Computed values

formula & space group & system & method & remark & result \\
\hline
trigonal Zn5BeS5Se & No. 156 & - & PET-OMAD-S (machine-learned potential) & - & lowest optical phonon frequency at Γ (imaginary shown as negative) 39.74 cm-1 \\
Fe3Pt2 & I4/mmm & - & r2SCAN+rVV10 & doubtful: it includes the strain energy of another functional's geometry & formation energy -0.2 eV/atom \\
monoclinic Pb4Na2Rb2SbAs3 & No. 8 & +1% isotropic strain within the (001) plane & r2SCAN meta-GGA & - & theoretical min. direct gap 0.748 eV \\
tetragonal Zn2Pt2La & No. 123 & - & PBEsol+SOC & - & density of electronic states g(E) within roughly 0.2 eV on either side of the Fermi level 0.487 states/eV per atom \\
orthorhombic IrY3 & No. 63 & at p = 4 GPa & DFT (PBEsol) & - & density of electronic states g(E) within roughly 0.2 eV on either side of the Fermi level 1.115 states/eV per atom \\
rhombohedral LiCuPdLa & No. 160 & sheared by +3.6% between the [11-20] and [1-100] axes & vdW-DF2 & - & density of electronic states g(E) within roughly 0.2 eV on either side of the Fermi level 0.494 states/eV per atom; mean Fermi velocity ⟨vF⟩ 4.298 10⁵ m/s \\
Mg2CdY3Cu3 & Amm2 & -1.5% biaxial strain in the (001) plane & r2SCAN+D3(BJ)-ATM & - & density of electronic states g(E) within roughly 0.2 eV on either side of the Fermi level 0.736 states/eV per atom; strain energy 3.425 meV atom⁻¹; mean in-plane stress (negative in compression) -1.710 GPa \\
C10H6S2 & P-1 & - & rVV10 & - & lowest optical phonon frequency at Γ (imaginary shown as negative) 35.31 cm-1 \\
hexagonal AuCaSb & No. 186 & +0.8% isotropic strain within the (10-10) plane & rVV10 & - & density of electronic states g(E) within roughly 0.2 eV on either side of the Fermi level 0.097 states/eV per atom \\
trigonal IrTaBaO6 & No. 149 & - & MACE-MPA-0 (machine-learned potential) & - & bulk modulus 83 GPa \\
orthorhombic sodium aurate & No. 63 & uniaxial [010] strain of +2% & AM05 & - & average volume per atom 16 Å^3/atom \\
rhombohedral Ni2FeRhO6 & No. 146 & R3 configuration, 100% heteroatomic pairs & DFT (PBEsol) & - & density of electronic states g(E) within roughly 0.4 eV on either side of the Fermi level 0.626 states/eV per atom; DOS spin polarization near EF -32.56 %; largest single-site spin moment (m_max) 1.410 Bohr magnetons \\